Relaxed structures from a DFT study of Al(N(CH3)2)3 adsorbed on Al-terminated θ-CuAl2(001) precovered with 3.8 N(CH3)2 per nm²

They can include metastable forms and reference structures, such as a clean host or a free molecule. Learned potentials proposed many of the starting structures, and made any amorphous part.

A slab (Al80C14Cu30H42N7), relaxed in rev-vdW-DF2 with the first 60 atoms held:
173
Lattice="13.5152 0 0 0 13.5152 0 0 0 25" pbc="T T F"
Al 2.275 0.068 6
Al 5.474 0.428 6
Al 13.447 2.275 6
Al 3.131 2.635 6
Al 7.681 2.771 6
Al 10.88 3.131 6
Al 5.338 4.978 6
Al 8.537 5.338 6
Al 13.087 5.474 6
Al 2.771 5.834 6
Al 10.744 7.681 6
Al 0.428 8.041 6
Al 4.978 8.177 6
Al 8.177 8.537 6
Al 2.635 10.384 6
Al 5.834 10.744 6
Al 10.384 10.88 6
Al 0.068 11.24 6
Al 8.041 13.087 6
Al 11.24 13.447 6
Cu 0 0 7.218
Cu 9.461 1.352 7.218
Cu 5.406 2.703 7.218
Cu 1.352 4.055 7.218
Cu 10.812 5.406 7.218
Cu 6.758 6.758 7.218
Cu 2.703 8.109 7.218
Cu 12.164 9.461 7.218
Cu 8.109 10.812 7.218
Cu 4.055 12.164 7.218
Al 3.987 0.924 8.435
Al 7.186 1.284 8.435
Al 11.736 1.419 8.435
Al 1.419 1.779 8.435
Al 9.393 3.627 8.435
Al 12.591 3.987 8.435
Al 3.627 4.122 8.435
Al 6.826 4.482 8.435
Al 1.284 6.33 8.435
Al 4.482 6.69 8.435
Al 9.033 6.826 8.435
Al 12.232 7.186 8.435
Al 6.69 9.033 8.435
Al 9.889 9.393 8.435
Al 0.924 9.529 8.435
Al 4.122 9.889 8.435
Al 12.096 11.736 8.435
Al 1.779 12.096 8.435
Al 6.33 12.232 8.435
Al 9.529 12.591 8.435
Cu 0 0 9.653
Cu 9.461 1.352 9.653
Cu 5.406 2.703 9.653
Cu 1.352 4.055 9.653
Cu 10.812 5.406 9.653
Cu 6.758 6.758 9.653
Cu 2.703 8.109 9.653
Cu 12.164 9.461 9.653
Cu 8.109 10.812 9.653
Cu 4.055 12.164 9.653
Al 5.476 0.402 10.716
Al 13.451 2.302 10.749
Al 10.911 3.138 10.724
Al 13.083 5.497 10.718
Al 0.398 8.032 10.7
Al 5.019 8.237 10.684
Al 8.244 8.504 10.706
Al 8.011 13.092 10.716
Al 7.695 2.743 10.825
Al 5.328 4.989 10.798
Al 8.559 5.254 10.771
Al 2.801 5.862 10.836
Al 10.827 7.677 10.84
Al 2.576 10.367 10.783
Al 10.364 10.942 10.782
Al 0.052 11.216 10.835
Al 11.21 13.444 10.793
Al 2.282 0.078 10.892
Al 3.139 2.601 10.87
Al 5.851 10.797 10.851
Cu 9.463 1.36 12.118
Cu 10.885 5.468 12.133
Cu 6.787 6.634 12.103
Cu 2.657 8.096 12.098
Cu 8.055 10.84 12.117
Cu 5.4 2.735 12.198
Cu 1.436 4.104 12.166
Cu 12.101 9.535 12.161
Cu 4.037 12.113 12.199
Cu 0.024 13.456 12.209
Al 6.987 0.96 12.889
Al 11.858 1.597 12.91
Al 0.853 6.424 12.871
Al 9.058 6.913 12.895
Al 9.79 9.328 12.907
Al 4.3 9.785 12.889
Al 7.132 4.331 12.952
Al 3.75 4.423 12.963
Al 6.785 8.917 13.02
Al 1.691 11.743 12.963
Al 11.758 11.884 12.957
Al 4.08 0.841 13.114
Al 1.381 1.839 13.081
Al 12.679 4.077 13.128
Al 4.632 7.083 13.143
Al 9.847 3.537 13.193
Al 0.715 9.087 13.207
Al 9.045 12.74 13.233
Al 11.896 7.385 13.634
Al 6.264 11.943 13.584
N 4.151 5.744 14.543
N 2.712 1.346 14.551
N 8.443 3.925 14.559
N 1.245 10.449 14.569
N 10.453 12.319 14.578
H 7.981 1.854 14.842
H 2.196 6.559 14.806
H 10.998 0.853 14.907
H 3.708 3.193 14.892
H 6.151 5.123 14.89
H 9.025 5.959 14.949
H 3.195 9.618 14.907
H 9.705 10.34 14.935
H 12.771 11.127 14.877
H 1.726 13.003 14.86
C 2.211 0.282 15.444
C 8.067 2.784 15.424
C 3.01 6.122 15.403
N 6.407 11.765 15.44
C 3.159 2.425 15.454
C 8.787 5.027 15.486
C 5.251 5.392 15.459
N 11.763 7.358 15.494
C 2.366 10.085 15.464
C 0.138 10.837 15.466
C 10.086 11.213 15.49
C 10.87 13.427 15.465
H 6.975 9.736 15.56
H 5.926 0.276 15.745
H 0.077 6.333 15.7
H 9.855 8.232 15.711
H 7.106 2.971 15.935
H 2.303 2.896 15.969
H 2.615 5.251 15.955
H 2.763 10.968 15.995
H 11.82 13.194 15.978
H 3.029 13.359 16.04
H 1.446 0.687 16.132
H 4.978 4.545 16.113
H 9.678 4.766 16.084
H 5.511 6.255 16.1
H 3.324 6.886 16.138
H 13.355 9.985 16.104
H 10.947 10.884 16.095
H 0.423 11.683 16.116
H 10.096 0.096 16.232
H 3.854 2.025 16.216
H 8.843 2.618 16.194
H 7.954 5.24 16.178
H 2.028 9.347 16.216
C 6.537 10.534 16.184
H 9.274 11.533 16.167
C 12.778 6.74 16.32
C 10.684 7.842 16.323
C 6.012 12.849 16.312
H 5.563 10.148 16.567
H 5.033 12.664 16.815
H 12.366 5.902 16.925
H 10.271 7.039 16.974
H 13.226 7.459 17.044
H 11.014 8.651 17.013
H 7.196 10.665 17.07
H 6.753 13.009 17.127

A slab (Al80C14Cu30H42N7), relaxed in rev-vdW-DF2 with the first 60 atoms held:
173
Lattice="13.5152 0 0 0 13.5152 0 0 0 25" pbc="T T F"
Al 2.275 0.068 6
Al 5.474 0.428 6
Al 13.447 2.275 6
Al 3.131 2.635 6
Al 7.681 2.771 6
Al 10.88 3.131 6
Al 5.338 4.978 6
Al 8.537 5.338 6
Al 13.087 5.474 6
Al 2.771 5.834 6
Al 10.744 7.681 6
Al 0.428 8.041 6
Al 4.978 8.177 6
Al 8.177 8.537 6
Al 2.635 10.384 6
Al 5.834 10.744 6
Al 10.384 10.88 6
Al 0.068 11.24 6
Al 8.041 13.087 6
Al 11.24 13.447 6
Cu 0 0 7.218
Cu 9.461 1.352 7.218
Cu 5.406 2.703 7.218
Cu 1.352 4.055 7.218
Cu 10.812 5.406 7.218
Cu 6.758 6.758 7.218
Cu 2.703 8.109 7.218
Cu 12.164 9.461 7.218
Cu 8.109 10.812 7.218
Cu 4.055 12.164 7.218
Al 3.987 0.924 8.435
Al 7.186 1.284 8.435
Al 11.736 1.419 8.435
Al 1.419 1.779 8.435
Al 9.393 3.627 8.435
Al 12.591 3.987 8.435
Al 3.627 4.122 8.435
Al 6.826 4.482 8.435
Al 1.284 6.33 8.435
Al 4.482 6.69 8.435
Al 9.033 6.826 8.435
Al 12.232 7.186 8.435
Al 6.69 9.033 8.435
Al 9.889 9.393 8.435
Al 0.924 9.529 8.435
Al 4.122 9.889 8.435
Al 12.096 11.736 8.435
Al 1.779 12.096 8.435
Al 6.33 12.232 8.435
Al 9.529 12.591 8.435
Cu 0 0 9.653
Cu 9.461 1.352 9.653
Cu 5.406 2.703 9.653
Cu 1.352 4.055 9.653
Cu 10.812 5.406 9.653
Cu 6.758 6.758 9.653
Cu 2.703 8.109 9.653
Cu 12.164 9.461 9.653
Cu 8.109 10.812 9.653
Cu 4.055 12.164 9.653
Al 5.477 0.402 10.716
Al 13.449 2.301 10.746
Al 10.908 3.137 10.726
Al 13.082 5.498 10.718
Al 0.397 8.033 10.699
Al 5.018 8.237 10.684
Al 8.244 8.504 10.707
Al 8.011 13.091 10.717
Al 7.695 2.744 10.827
Al 5.327 4.989 10.801
Al 8.558 5.256 10.767
Al 2.8 5.863 10.835
Al 10.825 7.674 10.842
Al 2.577 10.367 10.78
Al 10.363 10.938 10.783
Al 0.052 11.215 10.838
Al 11.21 13.44 10.79
Al 2.282 0.078 10.892
Al 3.14 2.601 10.87
Al 5.851 10.797 10.85
Cu 9.462 1.355 12.117
Cu 10.876 5.46 12.132
Cu 6.781 6.638 12.102
Cu 2.655 8.099 12.096
Cu 8.057 10.839 12.118
Cu 5.403 2.74 12.201
Cu 1.433 4.104 12.163
Cu 12.098 9.531 12.163
Cu 4.042 12.115 12.199
Cu 0.027 13.451 12.209
Al 6.987 0.96 12.89
Al 11.861 1.588 12.907
Al 0.858 6.425 12.867
Al 9.048 6.911 12.9
Al 9.79 9.322 12.91
Al 4.298 9.787 12.889
Al 7.145 4.342 12.951
Al 3.744 4.422 12.964
Al 6.782 8.919 13.02
Al 1.702 11.741 12.964
Al 11.755 11.881 12.956
Al 4.078 0.844 13.114
Al 1.379 1.84 13.078
Al 12.675 4.07 13.119
Al 4.626 7.083 13.143
Al 9.854 3.519 13.201
Al 0.711 9.089 13.207
Al 9.042 12.741 13.237
Al 11.899 7.374 13.625
Al 6.267 11.939 13.582
N 2.706 1.346 14.549
N 4.142 5.744 14.543
N 8.458 3.932 14.563
N 1.252 10.45 14.568
N 10.453 12.321 14.579
H 2.186 6.559 14.811
H 11.006 0.854 14.907
H 7.87 1.895 14.859
H 3.712 3.188 14.895
H 6.135 5.101 14.891
H 9.28 5.884 14.928
H 3.18 9.569 14.903
H 9.685 10.352 14.934
H 12.812 11.222 14.888
H 1.695 13.015 14.854
C 2.198 0.283 15.439
C 8.036 2.816 15.438
C 3.002 6.122 15.405
N 6.406 11.752 15.438
C 3.155 2.423 15.454
C 8.833 5.037 15.475
C 5.24 5.389 15.46
N 11.761 7.308 15.483
H 7.028 9.739 15.548
C 2.37 10.066 15.46
C 0.152 10.849 15.47
C 10.089 11.214 15.491
C 10.873 13.428 15.466
H 13.509 6.144 15.655
H 9.911 8.29 15.726
H 5.872 0.249 15.752
H 2.298 2.899 15.964
H 7.103 3.062 15.977
H 2.608 5.252 15.957
H 7.966 5.409 16.048
H 2.793 10.945 15.976
H 11.82 13.193 15.982
H 3.015 13.344 16.026
H 1.444 0.694 16.136
H 4.959 4.551 16.122
H 5.512 6.254 16.092
H 3.317 6.886 16.14
H 13.316 9.985 16.062
H 10.957 10.868 16.076
H 10.097 0.102 16.23
H 3.843 2.019 16.22
H 8.82 2.598 16.186
H 9.601 4.694 16.191
H 2.017 9.348 16.223
C 6.561 10.519 16.174
H 9.295 11.539 16.185
H 0.474 11.646 16.164
C 12.728 6.592 16.287
C 10.721 7.849 16.327
C 5.975 12.819 16.314
H 5.594 10.104 16.543
H 4.996 12.606 16.805
H 12.254 5.769 16.869
H 10.267 7.066 16.975
H 13.23 7.255 17.031
H 11.104 8.631 17.021
H 7.207 10.662 17.067
H 6.703 12.992 17.137

A slab (Al80C14Cu30H42N7), relaxed in rev-vdW-DF2 with the first 60 atoms held:
173
Lattice="13.5152 0 0 0 13.5152 0 0 0 25" pbc="T T F"
Al 2.275 0.068 6
Al 5.474 0.428 6
Al 13.447 2.275 6
Al 3.131 2.635 6
Al 7.681 2.771 6
Al 10.88 3.131 6
Al 5.338 4.978 6
Al 8.537 5.338 6
Al 13.087 5.474 6
Al 2.771 5.834 6
Al 10.744 7.681 6
Al 0.428 8.041 6
Al 4.978 8.177 6
Al 8.177 8.537 6
Al 2.635 10.384 6
Al 5.834 10.744 6
Al 10.384 10.88 6
Al 0.068 11.24 6
Al 8.041 13.087 6
Al 11.24 13.447 6
Cu 0 0 7.218
Cu 9.461 1.352 7.218
Cu 5.406 2.703 7.218
Cu 1.352 4.055 7.218
Cu 10.812 5.406 7.218
Cu 6.758 6.758 7.218
Cu 2.703 8.109 7.218
Cu 12.164 9.461 7.218
Cu 8.109 10.812 7.218
Cu 4.055 12.164 7.218
Al 3.987 0.924 8.435
Al 7.186 1.284 8.435
Al 11.736 1.419 8.435
Al 1.419 1.779 8.435
Al 9.393 3.627 8.435
Al 12.591 3.987 8.435
Al 3.627 4.122 8.435
Al 6.826 4.482 8.435
Al 1.284 6.33 8.435
Al 4.482 6.69 8.435
Al 9.033 6.826 8.435
Al 12.232 7.186 8.435
Al 6.69 9.033 8.435
Al 9.889 9.393 8.435
Al 0.924 9.529 8.435
Al 4.122 9.889 8.435
Al 12.096 11.736 8.435
Al 1.779 12.096 8.435
Al 6.33 12.232 8.435
Al 9.529 12.591 8.435
Cu 0 0 9.653
Cu 9.461 1.352 9.653
Cu 5.406 2.703 9.653
Cu 1.352 4.055 9.653
Cu 10.812 5.406 9.653
Cu 6.758 6.758 9.653
Cu 2.703 8.109 9.653
Cu 12.164 9.461 9.653
Cu 8.109 10.812 9.653
Cu 4.055 12.164 9.653
Al 5.528 0.382 10.694
Al 5.285 5.024 10.694
Al 13.113 5.478 10.715
Al 0.422 8.012 10.716
Al 4.994 8.193 10.732
Al 5.818 10.728 10.732
Al 10.39 10.91 10.716
Al 11.215 13.444 10.714
Al 2.281 0.068 10.822
Al 3.144 2.585 10.793
Al 7.668 2.822 10.794
Al 8.531 5.338 10.822
Al 2.717 5.859 10.85
Al 10.775 7.696 10.829
Al 8.261 8.555 10.782
Al 2.551 10.366 10.782
Al 0.037 11.225 10.829
Al 8.096 13.062 10.85
Al 13.424 2.279 10.878
Al 10.903 3.127 10.878
Cu 5.406 2.703 12.085
Cu 6.885 6.798 12.119
Cu 2.696 8.071 12.125
Cu 12.164 9.461 12.118
Cu 8.116 10.85 12.125
Cu 3.928 12.123 12.119
Cu 0.036 0.022 12.204
Cu 9.411 1.357 12.193
Cu 1.401 4.05 12.193
Cu 10.776 5.385 12.204
Al 7.089 1.079 12.889
Al 3.723 4.327 12.889
Al 12.558 6.984 12.89
Al 6.608 9.085 12.922
Al 4.205 9.836 12.921
Al 11.77 11.938 12.89
Al 1.719 1.711 12.969
Al 9.093 3.696 12.97
Al 9.197 7.144 12.959
Al 1.615 11.777 12.959
Al 11.652 1.359 13.092
Al 12.675 4.048 13.093
Al 4.607 6.796 13.052
Al 6.205 12.125 13.053
Al 4.368 0.765 13.161
Al 6.443 4.641 13.161
Al 0.79 9.066 13.224
Al 10.022 9.855 13.225
Al 1.577 6.286 13.581
Al 9.236 12.636 13.581
N 12.164 2.703 14.546
N 3.032 1.276 14.561
N 7.779 4.131 14.562
N 9.61 8.44 14.573
N 1.204 10.481 14.573
H 0.423 1.579 14.871
H 6.936 2.184 14.891
H 3.881 3.22 14.89
H 10.39 3.828 14.871
H 8.486 6.108 14.885
H 11.672 7.936 14.857
H 12.657 10.988 14.858
H 2.315 12.817 14.886
H 7.592 9.081 14.97
H 3.222 9.839 14.968
C 13.214 2.179 15.442
C 11.113 3.228 15.442
N 1.756 6.406 15.439
C 10.744 8.046 15.44
C 0.07 10.875 15.44
N 9.058 12.514 15.438
C 2.655 0.172 15.465
C 3.414 2.395 15.451
C 7.399 3.012 15.452
C 8.156 5.236 15.464
C 8.512 8.788 15.505
C 2.303 10.133 15.504
H 3.761 7.049 15.57
H 7.053 11.872 15.57
H 13.263 5.849 15.735
H 11.066 13.071 15.733
H 10.585 2.412 15.964
H 8.273 2.613 15.994
H 2.539 2.797 15.991
H 0.226 2.994 15.966
H 10.54 7.092 15.958
H 0.276 11.828 15.96
H 8.972 4.938 16.146
H 7.291 5.55 16.076
H 2.01 9.274 16.131
H 8.805 9.648 16.131
H 3.521 13.367 16.071
H 1.844 0.474 16.151
H 12.769 1.503 16.196
H 4.157 2.053 16.195
H 6.652 3.352 16.193
H 11.557 3.902 16.197
C 2.983 6.562 16.183
H 8.261 7.938 16.162
H 10.928 8.824 16.203
H 13.401 10.096 16.203
H 2.555 10.983 16.16
C 7.831 12.358 16.183
C 0.689 5.954 16.303
C 10.126 12.967 16.302
H 3.408 5.593 16.538
H 7.407 13.327 16.539
H 9.907 0.435 16.781
H 0.908 4.97 16.782
H 0.504 6.669 17.135
H 2.829 7.19 17.088
H 7.986 11.73 17.087
H 10.311 12.252 17.134

A slab (Al80C14Cu30H42N7), relaxed in rev-vdW-DF2 with the first 60 atoms held:
173
Lattice="13.5152 0 0 0 13.5152 0 0 0 25" pbc="T T F"
Al 2.275 0.068 6
Al 5.474 0.428 6
Al 13.447 2.275 6
Al 3.131 2.635 6
Al 7.681 2.771 6
Al 10.88 3.131 6
Al 5.338 4.978 6
Al 8.537 5.338 6
Al 13.087 5.474 6
Al 2.771 5.834 6
Al 10.744 7.681 6
Al 0.428 8.041 6
Al 4.978 8.177 6
Al 8.177 8.537 6
Al 2.635 10.384 6
Al 5.834 10.744 6
Al 10.384 10.88 6
Al 0.068 11.24 6
Al 8.041 13.087 6
Al 11.24 13.447 6
Cu 0 0 7.218
Cu 9.461 1.352 7.218
Cu 5.406 2.703 7.218
Cu 1.352 4.055 7.218
Cu 10.812 5.406 7.218
Cu 6.758 6.758 7.218
Cu 2.703 8.109 7.218
Cu 12.164 9.461 7.218
Cu 8.109 10.812 7.218
Cu 4.055 12.164 7.218
Al 3.987 0.924 8.435
Al 7.186 1.284 8.435
Al 11.736 1.419 8.435
Al 1.419 1.779 8.435
Al 9.393 3.627 8.435
Al 12.591 3.987 8.435
Al 3.627 4.122 8.435
Al 6.826 4.482 8.435
Al 1.284 6.33 8.435
Al 4.482 6.69 8.435
Al 9.033 6.826 8.435
Al 12.232 7.186 8.435
Al 6.69 9.033 8.435
Al 9.889 9.393 8.435
Al 0.924 9.529 8.435
Al 4.122 9.889 8.435
Al 12.096 11.736 8.435
Al 1.779 12.096 8.435
Al 6.33 12.232 8.435
Al 9.529 12.591 8.435
Cu 0 0 9.653
Cu 9.461 1.352 9.653
Cu 5.406 2.703 9.653
Cu 1.352 4.055 9.653
Cu 10.812 5.406 9.653
Cu 6.758 6.758 9.653
Cu 2.703 8.109 9.653
Cu 12.164 9.461 9.653
Cu 8.109 10.812 9.653
Cu 4.055 12.164 9.653
Al 5.527 0.381 10.694
Al 5.284 5.024 10.694
Al 13.113 5.477 10.715
Al 0.422 8.011 10.716
Al 4.994 8.193 10.732
Al 5.818 10.728 10.732
Al 10.39 10.911 10.716
Al 11.215 13.444 10.715
Al 2.28 0.068 10.822
Al 3.143 2.584 10.793
Al 7.668 2.822 10.795
Al 8.532 5.338 10.82
Al 2.716 5.859 10.85
Al 10.776 7.697 10.83
Al 8.261 8.555 10.783
Al 2.552 10.366 10.783
Al 0.037 11.226 10.829
Al 13.424 2.279 10.878
Al 10.902 3.127 10.879
Al 8.096 13.062 10.851
Cu 5.404 2.7 12.084
Cu 6.886 6.796 12.12
Cu 2.697 8.07 12.124
Cu 12.165 9.461 12.118
Cu 8.116 10.85 12.125
Cu 3.927 12.122 12.119
Cu 0.035 0.022 12.204
Cu 9.41 1.36 12.193
Cu 1.4 4.049 12.193
Cu 10.779 5.386 12.204
Al 7.087 1.079 12.889
Al 3.721 4.325 12.889
Al 12.56 6.984 12.89
Al 6.609 9.084 12.921
Al 4.205 9.835 12.921
Al 11.769 11.937 12.89
Al 1.72 1.71 12.969
Al 9.093 3.703 12.969
Al 9.201 7.141 12.96
Al 1.614 11.779 12.959
Al 11.65 1.356 13.095
Al 12.674 4.045 13.092
Al 4.608 6.793 13.052
Al 6.205 12.125 13.052
Al 4.369 0.763 13.163
Al 6.439 4.635 13.161
Al 0.792 9.067 13.223
Al 10.021 9.853 13.222
Al 1.578 6.285 13.582
Al 9.236 12.637 13.581
N 12.163 2.701 14.546
N 3.033 1.275 14.562
N 7.777 4.135 14.562
N 9.611 8.439 14.573
N 1.204 10.482 14.573
H 0.423 1.578 14.87
H 7 2.161 14.899
H 3.875 3.222 14.891
H 10.384 3.819 14.873
H 8.395 6.143 14.872
H 11.675 7.941 14.856
H 12.655 10.981 14.857
H 2.325 12.813 14.886
H 7.586 9.06 14.972
H 3.226 9.853 14.969
C 13.216 2.179 15.441
C 11.113 3.225 15.444
N 1.756 6.404 15.44
C 10.746 8.048 15.439
C 0.069 10.873 15.439
N 9.057 12.517 15.439
C 2.655 0.171 15.465
C 3.413 2.394 15.452
C 7.416 3.015 15.458
C 8.139 5.25 15.458
C 8.514 8.789 15.505
C 2.303 10.135 15.504
H 3.764 7.04 15.572
H 7.051 11.88 15.571
H 13.261 5.855 15.735
H 11.067 13.069 15.735
H 10.592 2.409 15.972
H 8.291 2.656 16.026
H 2.539 2.792 15.995
H 0.228 2.995 15.962
H 10.544 7.093 15.957
H 0.271 11.828 15.957
H 1.839 0.469 16.146
H 8.996 4.99 16.104
H 7.285 5.516 16.108
H 2.014 9.268 16.123
H 8.799 9.663 16.116
H 3.52 13.372 16.077
H 12.773 1.504 16.198
H 4.161 2.054 16.192
H 6.64 3.336 16.177
H 11.558 3.905 16.194
C 2.984 6.556 16.185
H 8.279 7.947 16.178
H 10.927 8.826 16.203
H 13.403 10.095 16.203
H 2.545 10.982 16.168
C 7.83 12.365 16.184
C 0.687 5.956 16.304
C 10.126 12.966 16.304
H 3.405 5.586 16.541
H 7.408 13.335 16.538
H 9.909 0.435 16.783
H 0.903 4.972 16.783
H 0.504 6.672 17.135
H 2.831 7.185 17.089
H 7.983 11.738 17.089
H 10.309 12.251 17.135

A slab (Al81C20Cu30H60N10), relaxed in rev-vdW-DF2 with the first 60 atoms held:
201
Lattice="13.5152 0 0 0 13.5152 0 0 0 27.5" pbc="T T F"
Al 2.275 0.068 6
Al 5.474 0.428 6
Al 13.447 2.275 6
Al 3.131 2.635 6
Al 7.681 2.771 6
Al 10.88 3.131 6
Al 5.338 4.978 6
Al 8.537 5.338 6
Al 13.087 5.474 6
Al 2.771 5.834 6
Al 10.744 7.681 6
Al 0.428 8.041 6
Al 4.978 8.177 6
Al 8.177 8.537 6
Al 2.635 10.384 6
Al 5.834 10.744 6
Al 10.384 10.88 6
Al 0.068 11.24 6
Al 8.041 13.087 6
Al 11.24 13.447 6
Cu 0 0 7.218
Cu 9.461 1.352 7.218
Cu 5.406 2.703 7.218
Cu 1.352 4.055 7.218
Cu 10.812 5.406 7.218
Cu 6.758 6.758 7.218
Cu 2.703 8.109 7.218
Cu 12.164 9.461 7.218
Cu 8.109 10.812 7.218
Cu 4.055 12.164 7.218
Al 3.987 0.924 8.435
Al 7.186 1.284 8.435
Al 11.736 1.419 8.435
Al 1.419 1.779 8.435
Al 9.393 3.627 8.435
Al 12.591 3.987 8.435
Al 3.627 4.122 8.435
Al 6.826 4.482 8.435
Al 1.284 6.33 8.435
Al 4.482 6.69 8.435
Al 9.033 6.826 8.435
Al 12.232 7.186 8.435
Al 6.69 9.033 8.435
Al 9.889 9.393 8.435
Al 0.924 9.529 8.435
Al 4.122 9.889 8.435
Al 12.096 11.736 8.435
Al 1.779 12.096 8.435
Al 6.33 12.232 8.435
Al 9.529 12.591 8.435
Cu 0 0 9.653
Cu 9.461 1.352 9.653
Cu 5.406 2.703 9.653
Cu 1.352 4.055 9.653
Cu 10.812 5.406 9.653
Cu 6.758 6.758 9.653
Cu 2.703 8.109 9.653
Cu 12.164 9.461 9.653
Cu 8.109 10.812 9.653
Cu 4.055 12.164 9.653
Al 3.137 2.575 10.673
Al 10.967 3.124 10.737
Al 8.511 5.256 10.743
Al 13.089 5.503 10.699
Al 0.39 8.021 10.682
Al 5.021 8.209 10.67
Al 7.969 13.105 10.734
Al 2.303 0.053 10.758
Al 13.47 2.3 10.811
Al 5.279 4.972 10.792
Al 2.779 5.82 10.831
Al 10.75 7.696 10.79
Al 8.12 8.538 10.81
Al 5.845 10.754 10.771
Al 10.357 10.937 10.808
Al 0.126 11.21 10.799
Al 11.222 13.464 10.831
Al 5.438 0.406 10.86
Al 7.689 2.699 10.889
Al 2.635 10.367 10.883
Cu 1.365 4.082 12.088
Cu 10.88 5.48 12.117
Cu 6.707 6.728 12.129
Cu 2.678 8.101 12.108
Cu 12.102 9.484 12.127
Cu 0.019 0.004 12.18
Cu 9.51 1.371 12.206
Cu 5.435 2.637 12.15
Cu 8.037 10.768 12.173
Cu 4.106 12.113 12.212
Al 1.694 1.71 12.842
Al 0.974 6.492 12.847
Al 4.476 9.631 12.848
Al 9.476 3.714 12.916
Al 6.893 4.425 12.919
Al 9.05 6.898 12.853
Al 9.803 9.283 12.922
Al 11.973 11.81 12.901
Al 7.087 0.918 13.035
Al 11.902 1.72 12.961
Al 3.585 3.915 13.028
Al 4.412 6.638 12.96
Al 1.808 11.992 13.03
Al 0.786 9.35 13.05
Al 9.344 12.595 13.069
Al 12.754 4.421 13.195
Al 4.081 0.858 13.329
Al 6.181 11.61 13.501
Al 12.026 7.336 13.576
Al 6.876 8.703 13.722
N 8.22 4.173 14.44
N 4.004 5.282 14.449
N 1.352 10.601 14.522
N 10.738 12.151 14.503
N 12.429 3.018 14.58
H 0.964 2.461 14.831
H 1.93 5.54 14.828
H 8.139 6.297 14.817
H 3.256 9.665 14.829
H 10.885 0.716 14.868
H 8.23 2.089 14.872
H 5.695 4.074 14.889
H 9.739 10.313 14.942
H 13.073 11.652 14.917
H 10.473 3.715 14.976
H 5.968 5.824 15.132
C 5.233 5.015 15.232
C 8.458 5.355 15.297
H 11.465 10.281 15.325
C 10.576 10.925 15.325
H 3.184 12.42 15.338
N 4.191 0.763 15.403
C 0.055 2.631 15.43
H 3.103 2.595 15.439
C 8.082 3.054 15.382
C 2.887 5.577 15.371
N 12.052 7.379 15.449
H 4.648 7.87 15.364
C 2.338 9.912 15.382
C 11.075 13.28 15.393
Al 6.089 0.34 15.512
C 11.36 3.381 15.524
C 0.33 11.092 15.458
N 6.307 11.938 15.474
H 8.376 12.418 15.457
H 2.13 0.309 15.619
H 9.515 5.439 15.591
H 0.603 7.049 15.619
N 6.683 8.385 15.591
H 10.015 7.729 15.675
H 12.125 13.263 15.732
H 2.986 6.568 15.846
H 1.921 8.967 15.774
H 7.988 10.7 15.767
H 4.821 2.716 15.937
H 7.102 3.046 15.885
C 3.115 13.381 15.86
H 13.351 1.708 15.998
C 3.925 2.093 15.986
H 13.377 10.261 16.013
H 4.457 11.031 15.96
C 7.681 11.73 15.966
H 11.081 2.528 16.168
H 8.844 3.134 16.171
H 0.288 3.436 16.152
H 11.68 4.215 16.176
H 2.833 4.815 16.17
H 7.854 5.275 16.219
C 5.408 7.991 16.155
H 2.597 10.541 16.25
H 0.779 11.786 16.194
H 4.999 4.893 16.302
C 13.226 7.143 16.253
C 10.909 7.593 16.294
H 8.621 8.82 16.299
H 10.428 13.268 16.287
C 5.419 11.243 16.423
H 10.326 11.184 16.367
H 5.482 7.042 16.72
C 7.665 8.42 16.652
H 5.874 10.296 16.714
H 8.715 0.931 16.794
H 13.143 6.213 16.866
H 11.02 8.49 16.948
H 4.999 8.725 16.884
H 3.63 2.013 17.045
H 10.723 6.738 16.987
H 13.406 7.97 16.978
H 3.162 13.206 16.951
H 7.86 7.416 17.09
H 7.739 11.924 17.05
N 6.648 0.835 17.206
H 5.268 11.851 17.335
H 7.336 9.058 17.503
C 8.017 0.999 17.638
H 4.739 0.623 18.104
H 8.188 1.979 18.137
H 8.315 0.221 18.378
C 5.774 0.882 18.361
H 5.757 1.886 18.843
H 6.101 0.164 19.145
